Cd2BiAsSe6 [P31m] was studied in GGA-PBE, where its N(E) within ~0.2 eV of E_F equals 0.683 states/eV per atom.

Au2Ga2SSe3 [No. 156] (on the lattice of In2Ga2SSe3) was studied in DFT-LDA, where its N(E) within ~0.2 eV of E_F equals 0.545 states/eV per atom.

beta-tin Si was studied in GGA-PBE, where its N(E) within ~0.2 eV of E_F equals 0.357 states/eV per atom and its average Fermi velocity equals 12.54 10⁵ m/s.

Within GGA-PBEsol, a 2D sheet of TaSe2 is found to have a N(E) within ~0.2 eV of E_F of 0.797 states/eV per atom.

AlCu [P-6m2] (+2% uniaxial strain along [1-100], other dimensions held) was studied in GGA-PBE, where its N(E) within ~0.2 eV of E_F equals 0.251 states/eV per atom, its average Fermi velocity equals 8.551 10⁵ m/s, its elastic strain energy equals 2.400 meV/atom and its applied uniaxial stress (σ > 0 for tension) equals 2.964 GPa.

Within rSCAN, ScNbN2Br2 [No. 187] (on the lattice of ScNbN2I2) is found to have a N(E) within ~0.2 eV of E_F of 0.860 states/eV per atom.

Within PBE+D3(BJ), TiMoSe2Te2 [No. 187] (-0.8% biaxial strain in the (0001) plane) is found to have a N(E) within ~0.2 eV of E_F of 0.571 states/eV per atom, an elastic strain energy of 1.569 meV/atom and a half-trace of the in-plane stress tensor (compression negative) of -0.968 GPa.

layered perovskite Sr2MoO4 (+1.2% uniaxial strain along [100]) was studied in GGA-PBEsol, where its N(E) within ~0.2 eV of E_F equals 0.382 states/eV per atom, its elastic strain energy equals 1.606 meV/atom and its applied uniaxial stress (σ > 0 for tension) equals 3.030 GPa.

Within DFT-LDA, ZrTi3Si3Ge [No. 6] (+3.6% biaxial strain in the (001) plane, other dimensions held) is found to have a N(E) within ~0.2 eV of E_F of 0.431 states/eV per atom.

Within GGA-PBEsol, WSb [P63/mmc] (on the lattice of CrSb) (remark: doubtful) is found to have a N(E) within ~0.2 eV of E_F of 1.057 states/eV per atom and an average Fermi velocity of 3.203 10⁵ m/s.

Sr2NbPbO6 [No. 123] was studied in DFT-LDA, where its N(E) within ~0.2 eV of E_F equals 0.087 states/eV per atom.

Within GGA-PBEsol, TiCoCu2 [No. 47] is found to have a N(E) within ~0.2 eV of E_F of 0.651 states/eV per atom, an average Fermi velocity of 3.042 10⁵ m/s, a spin polarization P close to the Fermi level of -24.01 % and a max. atomic spin moment m_s of 0.721 Bohr magnetons.

TaZr2N3 [I4/mmm] (+4.5% uniaxial strain along [100]) was studied in GGA-PBE, where its N(E) within ~0.2 eV of E_F equals 0.390 states/eV per atom.

Within GGA-PBEsol, TaSi3C4 [No. 156] is found to have a N(E) within ~0.2 eV of E_F of 0.311 states/eV per atom.

Ti5NiBSi2 [Amm2] (-1% biaxial strain in the (001) plane) was studied in DFT-LDA, where its N(E) within ~0.2 eV of E_F equals 0.950 states/eV per atom.

LiIn2 [No. 164] was studied in PBE+D3 (remark: doubtful: the k-mesh, or the interpolation on it, may be too coarse), where its N(E) within ~0.2 eV of E_F equals 0.304 states/eV per atom and its average Fermi velocity equals 9.415 10⁵ m/s.

Within GGA-PBE, Pt3Cd3Sn2 [No. 25] is found to have a N(E) within ~0.2 eV of E_F of 0.405 states/eV per atom.

Within BLYP, AgAu4In [P-6m2] is found to have a N(E) within ~0.2 eV of E_F of 0.324 states/eV per atom.

Within r2SCAN meta-GGA, Fe2SiP [Pmc21] (spins alternating (100) planes) is found to have a N(E) within ~0.2 eV of E_F of 0.790 states/eV per atom, a spin polarization P close to the Fermi level of -1.79 % and a max. atomic spin moment m_s of 1.325 Bohr magnetons.

RbTl2Bi [No. 225] (-0.8% biaxial strain in the (001) plane) was studied in DFT-LDA, where its N(E) within ~0.2 eV of E_F equals 0.221 states/eV per atom, its average Fermi velocity equals 7.123 10⁵ m/s, its elastic strain energy equals 0.276 meV/atom and its half-trace of the in-plane stress tensor (compression negative) equals -0.192 GPa.

Within GGA-PBE, CoPtAl5 [No. 8] (on the lattice of CoNiAl5) is found to have a N(E) within ~0.2 eV of E_F of 0.383 states/eV per atom.

Au (at 8 GPa) was studied in GGA-PBE, where its N(E) within ~0.2 eV of E_F equals 0.281 states/eV per atom, its average Fermi velocity equals 13.53 10⁵ m/s, its Drude ħω_p (rms average over x, y and z) equals 8.979 eV and its orientationally averaged ρλ figure of merit equals 8.364 10⁻¹⁶ Ω m². Experimentally, Au (Fm-3m) at ambient pressure has a plasma energy of 8.6 eV (Drude fit to optical data).

TaNbC2 [No. 164] (on the lattice of TaNbN2) was studied in GGA-PBEsol, where its N(E) within ~0.2 eV of E_F equals 0.231 states/eV per atom.

HfTi2NiSi4 [No. 6] was studied in DFT-LDA, where its N(E) within ~0.2 eV of E_F equals 0.549 states/eV per atom.

rock-salt ScN (+3.38% shear strain between [110] and [001]) was studied in GGA-PBEsol, where its N(E) within ~0.2 eV of E_F equals 0.032 states/eV per atom, its elastic strain energy equals 6.766 meV/atom and its σ_shear equals 5.725 GPa.

WMo2C3 [P-6m2] was studied in optB88-vdW, where its N(E) within ~0.2 eV of E_F equals 0.200 states/eV per atom.

CoAgCu2 [R3m] was studied in GGA-PBEsol, where its N(E) within ~0.2 eV of E_F equals 0.715 states/eV per atom, its average Fermi velocity equals 4.102 10⁵ m/s, its spin polarization P close to the Fermi level equals -56.60 %, its max. atomic spin moment m_s equals 1.664 Bohr magnetons, its Drude ħω_p (rms average over x, y and z) equals 6.616 eV and its ab-plane unscreened plasma frequency equals 6.725 eV.

Within GGA-PBEsol, Ag4PdNiSn2 [No. 6] is found to have a N(E) within ~0.2 eV of E_F of 0.411 states/eV per atom.

Within PBE+D3, CdHgPF [No. 187] is found to have a N(E) within ~0.2 eV of E_F of 0.144 states/eV per atom.

Si5C4Ge [R3m] was studied in revTPSS (remark: doubtful), where its N(E) within ~0.2 eV of E_F equals 0.122 states/eV per atom.

Within DFT-LDA, NbN [No. 225] is found to have a N(E) within ~0.2 eV of E_F of 0.470 states/eV per atom, an average Fermi velocity of 8.557 10⁵ m/s and a relative energy E_rel vs. the WC-type polymorph of 161.1 meV/atom.

TiRuNiAl [No. 99] was studied in r2SCAN meta-GGA, where its N(E) within ~0.2 eV of E_F equals 0.327 states/eV per atom and its average Fermi velocity equals 4.293 10⁵ m/s.